ScRu2Ga [P4/mmm] by r²SCAN => reflectance at a wavelength of 450 nm 42 %, reflectance at a wavelength of 550 nm 32 %, reflectance at a wavelength of 633 nm 42 %, reflectance at a wavelength of 650 nm 46 %
ZrNbAl [I4/mmm] by r²SCAN => reflectance at a wavelength of 450 nm 53 %, reflectance at a wavelength of 550 nm 49 %, reflectance at a wavelength of 633 nm 52 %, reflectance at a wavelength of 650 nm 52 %
Ir2CrGa [P4/mmm] by r²SCAN => reflectance at a wavelength of 450 nm 57 %, reflectance at a wavelength of 550 nm 52 %, reflectance at a wavelength of 633 nm 55 %, reflectance at a wavelength of 650 nm 55 %
Ca3PdSn3Ge2 [P-62m] by r²SCAN => reflectance at a wavelength of 450 nm 51 %, reflectance at a wavelength of 550 nm 52 %, reflectance at a wavelength of 633 nm 55 %, reflectance at a wavelength of 650 nm 55 %
Sc3Rh2PdSn3 [P-62m] by r²SCAN => reflectance at a wavelength of 450 nm 46 %, reflectance at a wavelength of 550 nm 48 %, reflectance at a wavelength of 633 nm 52 %, reflectance at a wavelength of 650 nm 52 %
Sc2AlSi2 [C2/m] by r²SCAN => reflectance at a wavelength of 450 nm 51 %, reflectance at a wavelength of 550 nm 52 %, reflectance at a wavelength of 633 nm 53 %, reflectance at a wavelength of 650 nm 53 %
La8As4Se3S [R-3m] by r²SCAN+rVV10 => reflectance at a wavelength of 450 nm 28 %, reflectance at a wavelength of 550 nm 26 %, reflectance at a wavelength of 633 nm 17 %, reflectance at a wavelength of 650 nm 15 %
Ni2GaAl4 [R-3m] by r²SCAN => reflectance at a wavelength of 450 nm 43 %, reflectance at a wavelength of 550 nm 45 %, reflectance at a wavelength of 633 nm 61 %, reflectance at a wavelength of 650 nm 65 %
CaSn2P2 [R-3m] by r²SCAN+rVV10 => reflectance at a wavelength of 450 nm 50 %, reflectance at a wavelength of 550 nm 43 %, reflectance at a wavelength of 633 nm 43 %, reflectance at a wavelength of 650 nm 43 %
VCo2Ir [P4/mmm] by r²SCAN => reflectance at a wavelength of 450 nm 67 %, reflectance at a wavelength of 550 nm 69 %, reflectance at a wavelength of 633 nm 67 %, reflectance at a wavelength of 650 nm 67 %
Au2ZrSn [P4/mmm] by r²SCAN => reflectance at a wavelength of 450 nm 47 %, reflectance at a wavelength of 550 nm 52 %, reflectance at a wavelength of 633 nm 51 %, reflectance at a wavelength of 650 nm 51 %
Sr3Ni2Cu2P4 [P-3m1] by r²SCAN => reflectance at a wavelength of 450 nm 28 %, reflectance at a wavelength of 550 nm 37 %, reflectance at a wavelength of 633 nm 33 %, reflectance at a wavelength of 650 nm 35 %